Computed values

Crystal & Space group & System & Method & Remark & Result \\
\hline
silicon (100) surface (2×1) whose dimers each carry one hydrogen atom and one OH group, with all the groups on the same side of the row & - & surface O atom (bonded to H and Si, and to Ga of the adsorbate; donating an H bond to O; level with the adsorbate-free surface's top heavy atom) beside intact adsorbed GaMe3, surface coverage 0.85 nm⁻² & r2SCAN+rVV10 & - & d(O–H) 0.97 angstrom; d(O–Si) 1.70 angstrom; O(surface)-Ga(adsorbate) bond distance 2.15 angstrom; d(H···O) of the donated H-bond 2.12 angstrom \\
one Pd atom filling a monovacancy 4.4 Å beneath the Mo(110) surface & - & - & rev-vdW-DF2 & this method missed its lab check on pure metals & ΔE_sub (Pd from Pd(s), Mo to Mo(s)) 0.84 eV \\
Cu2O(100) with 5.6 bridging OH per nm² (a model of copper's native oxide) & - & reaction O-H* + MoCl5 → O-MoCl4* + HCl at a full inhibitor layer of acetic acid (bound by AcOH + OH* → C2H3O2* + H2O; 5.6 per nm²), less one molecule per cell,, 1.43 nm² cell & r2SCAN+rVV10 & not checked against measurements; an unconfirmed saddle & transition-state energy relative to the separated reactants -0.69 eV; energy barrier with respect to the adsorbed state 1.19 eV; increase in TS energy caused by the inhibitor, relative to the uninhibited surface, each at its best site 1.55 eV \\
SiH3(NMe2) adsorbed on bare Cu(100) & - & coverage 0.99 per nm², intact & vdW-DF2 & the same calculation in r2SCAN+rVV10 missed its lab check & adsorption energy (negative if bound) -0.55 eV \\
isolated neutral Cl–Ti diatomic system & - & spin treatment: unrestricted, state: lowest found & scalar-relativistic r2SCAN & - & number of excess majority-spin electrons at a distance of 0.2 Å 3; number of excess majority-spin electrons at a distance of 0.25 Å 1; number of excess majority-spin electrons at a distance of 0.3 Å 1; number of excess majority-spin electrons at a distance of 0.35 Å 1; number of excess majority-spin electrons at a distance of 0.4 Å 1; number of excess majority-spin electrons at a distance of 0.5 Å 3 \\
aqueous-phase ligand substitution [Cd(H2O)7]²⁺ + C6H4O2²⁻ → [Cd(C6H4O2)(H2O)3] + 4 H2O & - & ligand, in any protonation state: catecholate & ωB97M-V/SMD//B3LYP-D4 with 12 explicit outer waters & this method missed its lab check; the method's mean absolute error on like measurements is 1.8 log units & log10 of the association constant at 25 °C 10.5; standard Gibbs free energy change for the reaction at 25 °C -60.0 kJ mol⁻¹ \\
a-SiO2 (1.4 free OH nm⁻²) & - & etch step (*O)SiF3 + HF(g) → *OH + SiF4(g) (HF breaking the last Si-O back bond, with a neighbouring group of the surface as the proton's relay; once the site has reacted with 2 HF), Si center with bond distances of 1.56, 1.57 and 1.58 Å to F and 1.59 Å to O before reaction, 1.59 Å bond cleaved, 1.45 nm² simulation cell & r2SCAN+rVV10 & this method missed its lab check on barriers; a lower path may exist; one patch of a glass that a learned potential made; one site of one small amorphous model; the surface is metastable, as it has a lower form & reaction barrier measured from the adsorbed initial state 1.90 eV; transition-state energy relative to the separated reactants 1.40 eV; reverse barrier from the adsorbed products 1.75 eV \\
dissociation of adsorbed CH2C(C)CH2 into adsorbed CH2C(C)CH and H on Ru(0001) & - & - & rev-vdW-DF2 & this method missed its lab check & energy barrier for the surface reaction from the adsorbed initial state 0.64 eV \\
reaction Ir(cyclo[CCH2CH2CHCHCH2CH2CH])* → Ir* + cyclo[CCH2CH2CHCHCH2CH2CH]* on Ir(111) precovered with 3.9 C per nm² & - & 1.03 nm² of surface per periodic cell & optB88-vdW//rev-vdW-DF2 & the same calculation in rev-vdW-DF2 missed its lab check on clean surfaces' barriers; the layer rearranges into a higher form than its reference, and a lower one may exist; the search may have missed a lower arrangement of the layer; a lower path may have been missed; DFT didn't follow the whole path & energy barrier for the surface reaction from the adsorbed initial state 2.29 eV; E_a,rev (from separately adsorbed products) 0.68 eV \\
non-crystalline In–Ga–Zn oxide with [In]:[Ga]:[Zn] = 5:1:6 & - & O atom (neighbours Ga at 2.03 Å (which has 5 O), Zn at 2.07 Å (4 O), In at 2.13 Å (6 O), In at 2.25 Å (5 O); 2.52 Å from the defect) at an O vacancy holding two H (charge 0; as two H on metals; the missing O was bonded to 2 In and 1 Ga; nearest metals Ga at 1.8 Å, In at 2.1 Å, Zn at 3.0 Å, In at 3.2 Å and Zn at 3.4 Å) & DFT-r2SCAN & not checked against measurements; a learned potential made the glass; includes a lasting rearrangement of the glass; with the core hole its sign may differ & initial-state O 1s core-level binding energy shift relative to the O average in the defect-free film -0.39 eV; initial-state contribution to the O 1s binding energy shift, referenced to the same atom with no defect present -0.74 eV \\
amorphous InGaZnO4 of low density (5.24 g/cm³) & - & O atom (neighbours Ga at 1.84 Å (which has 4 O), Ga at 1.84 Å (4 O), Zn at 2.02 Å (4 O)), defect-free, quenched sample 7 & LAK ΔSCF on r2SCAN geometries & not checked against measurements; a learned potential made the glass & E_B(O 1s) − ⟨E_B(O 1s, defect-free film)⟩ 0.44 eV \\
surface-fluorinated monoclinic ZrO2(-111) (F coverage: 18.0 atoms/nm²) & - & ligand transfer F* + Sn(acac)2 → acac* + SnF(acac), which hands acac to a top Zr atom (originally bonded to 5 F and 3 O), simulation cell with a 1.33 nm² cross-section parallel to the surface & RPBE//r2SCAN+rVV10 & not checked against measurements; the starting site has a lower form; the surface is metastable, as it has a lower form & adsorption energy of the unreacted molecule (negative = exothermic) 0.79 eV; reaction energy ΔE = E(separated products) − E(separated reactants) 0.20 eV; reaction energy before product desorption, relative to the separated reactants -0.80 eV; energy change on desorption of the gaseous product 1.00 eV \\
AsGa & F-43m, No. 216 & interstitial He at the coherent twin boundary on (111), a rotation twin, charge 0, relative to its lowest site in the bulk & PBEsol on rescaled r2SCAN geometries (VASP) & not checked against measurements & relative defect energy ΔE at a site with 3 gallium and 3 arsenic neighbours, 0.1 Å from the fault mid-plane on the anion-face side -0.176 eV \\
the gas-phase oxidative addition RhCl(PF3)2 + HI → RhHClI(PF3)2 & - & - & r2SCAN-D4 on a saddle from the learned potential OrbMol-v2 & not checked against measurements; DFT didn't confirm this saddle & electronic energy of the transition state for step 2 of 2 on the singlet pathway relative to the separated reactants -91.7 kJ mol⁻¹ \\
sinoite (N2OSi2) & - & N vacancy next to an interstitial H atom, charge -1, spin 1/2, about C1 symmetry, nucleus: Si with 1 H at 1.54 Å, 1 O at 1.66 Å and 2 N at 1.78 to 1.81 Å, with the most spin & DFT-HSE06 & this charge is never the stable one & site spin magnetisation (Voronoi-cell integration) 0.249 electrons; s-orbital spin population in the atom's PAW sphere 0.036 electrons; atomic p spin population ρ_p (PAW sphere) 0.060 electrons; d-projected spin magnetization within the atom's PAW sphere 0.025 electrons \\
gas-phase dissociative ionization e⁻ + (SiMeCl2)2 → CH3SiClSiCl2CH3⁺ (rearranged) + Cl + 2 e⁻ & - & parent molecule: 1,1,2,2-tetrachloro-1,2-dimethyldisilane & B2GP-PLYP-D3(BJ)//ωB97X-D3(BJ) & not checked against measurements & thermochemical threshold at 0 K 11.47 eV \\
gaseous Mo(C2H5)Cl3 & - & - & ωB97X-D3(BJ) & - & electric dipole moment 2.13 D \\
O vacancy with 2 added F atoms near the amorphous SiO2/amorphous InGaZnO4 interface & - & depth in a-InGaZnO4 = 3.1 Å, relative to interface 2 & HISS & one site in one model; a lower structure may be missing; not checked against measurements & passivation reaction energy at the midgap Fermi level of amorphous InGaZnO4, chemical potential set by F2 molecules (negative if exothermic) -5.83 eV; passivation reaction energy (negative if exothermic) from 2 HF, releasing H2, Fermi level at mid-gap of amorphous InGaZnO4 0.25 eV \\
a-Ta2O5 with an OH site density of 4.7 sites/nm² & - & pyridine adsorbed, cell footprint 1.27 nm² & transition-state theory on ωB97M-V//r2SCAN+rVV10 & not checked against measurements; one patch of a glass that a learned potential made; the slab has a lower form & Arrhenius parameter E_a of molecular desorption at 250 °C 1.38 eV; lg(k_des/s⁻¹), molecular desorption, T = 150 °C 0.5; lg(k_des/s⁻¹), molecular desorption, T = 250 °C 3.7; lg(k_des/s⁻¹), molecular desorption, T = 350 °C 5.8; lg(k_des/s⁻¹), molecular desorption, T = 450 °C 7.3 \\
anatase TiO2:Ca,H (1 Ca replacing Ti, 2 interstitial H, 16-formula-unit cell) & - & lowest-energy config. found, stress = 0, SG C2, ideal anatase axes, a ≤ b, single domain, const. strain, T = 0 K & r2SCAN+rVV10 with PBEsol's Born charges and ε∞ & this method missed its lab check & lowest principal static dielectric constant 27.6; intermediate principal value of the static permittivity tensor 47.7; static dielectric constant ε_s (largest principal component) 53.2 \\
a free-standing (100) film of 6 cation layers cut from monoclinic (P21/c) Hf0.5Zr0.5O2 & - & Hf and Zr in alternate planes, with 3 H2O taken up on each face per 27 Å² cell & one-shot HSE06 on r2SCAN+rVV10 orbitals and geometries & the same calculation in r2SCAN+rVV10 missed its lab check & surface formation energy (mean of both faces, relative to the crystal and free H2O at 0 K) -0.24 J m-2; binding energy per adsorbed H2O relative to the pristine film (negative for favorable binding) -1.120 eV \\
gas-phase reaction ReCp(CO)2(PH3) → ReCp(CO)2 + PH3 & - & - & PBE0-D3(BJ) & not checked against measurements & BDE_298 242.8 kJ mol⁻¹; ΔS of reaction at T = 298 K and p = 1 bar 154 J/(mol K) \\
bare anatase TiO2(101) & - & ligand transfer O* + SOCl2 → O-SOCl* + Cl*, which hands Cl to a top Ti atom (originally bonded to 5 O), simulation cell with a 1.55 nm² cross-section parallel to the surface & r2SCAN+rVV10 & - & change in zero-point energy from the adsorbed state to the transition state -0.03 eV; zero-point correction to the apparent activation barrier, measured from the separated reactants -0.01 eV; ZPE correction to E_ads before reaction 0.03 eV; reaction ZPE change, ΔZPE_rxn (product minus separated reactants) 0.02 eV \\
gas-phase ion-pair formation e⁻ + ZrF4(py) → ZrF3(py)⁺ + F⁻ + e⁻ & - & py: pyridine & B2GP-PLYP-D3(BJ)//ωB97X-D3(BJ) & not checked against measurements & thermochemical threshold at 0 K 8.76 eV \\